* the gas-phase abstraction TaH3Cp2 + NH2 → TaH2Cp2 + NH3: transition-state theory with Eckart tunneling on PW6B95-D3(BJ)//ωB97X-D3(BJ) (remark: not checked against measurements; overstated, as the saddle lies below the reactants; strong spin-orbit coupling is left out) base-10 logarithm of the limiting high-pressure rate constant k$_{∞}$ in cm³ molecule⁻¹ s⁻¹ at 100 °C -11.0, base-10 logarithm of the limiting high-pressure rate constant k$_{∞}$ in cm³ molecule⁻¹ s⁻¹ at 200 °C -11.3, base-10 logarithm of the limiting high-pressure rate constant k$_{∞}$ in cm³ molecule⁻¹ s⁻¹ at 300 °C -11.5, base-10 logarithm of the limiting high-pressure rate constant k$_{∞}$ in cm³ molecule⁻¹ s⁻¹ at 400 °C -11.6